Simulation summary

Fe₂BaSe₂S₂ in #12 (transition: Néel) was studied in r2SCAN fit to orders, mean field, where its mean-field Néel temperature by the fit to orders equals 2594 K.
Co₃La₂O₂Se₄ in #115 (transition: Néel) was studied in r2SCAN fit to orders, mean field, where its mean-field Néel temperature by the fit to orders equals 414 K.
Within r2SCAN+rVV10 fit to orders, mean field, TlMn₂AsTe in #107 (transition: Néel) is found to have a mean-field Néel temperature by the fit to orders of 1225 K.
RuLi₂O₄ in #7 (transition: Néel) was studied in r2SCAN fit to orders, where its mean-field Néel temperature by the fit to orders equals 25 K, its Curie-Weiss temperature by the fit to orders equals -12 K, its magnon bandwidth by the fit to orders equals 9 meV and its magnon speed by the fit to orders equals 3.1 km/s.
Within r2SCAN fit to orders, mean field, TlMn₄P₃ in #123 (transition: Néel) is found to have a mean-field Néel temperature by the fit to orders of 1113 K.
Within r2SCAN+U fit to orders, mean field, layered MnLi₂O₃ (transition: Néel) is found to have a mean-field Néel temperature by the fit to orders of 38 K.
Li2Mn3B2O7 in Cc (transition: Néel) was studied in r2SCAN fit to orders, where its mean-field Néel temperature by the fit to orders equals 764 K, its Curie-Weiss temperature by the fit to orders equals -787 K, its magnon bandwidth by the fit to orders equals 91 meV and its magnon speed by the fit to orders equals 17.4 km/s.
LiPdF3 in R3c (transition: Néel) was studied in r2SCAN fit to orders, mean field, where its mean-field Néel temperature by the fit to orders equals 308 K.